Calculated properties

compound & symmetry & method & remark & result \\
\hline
orthorhombic Lu$_2$ScCoC$_4$ & Immm & r²SCAN & - & atomic volume 11.9 Å³ per atom \\
monoclinic Fe$_3$SiO$_5$ & C2/m & r²SCAN+U & the magnetic order is undecided & magnetic moment 0.00 μB per atom \\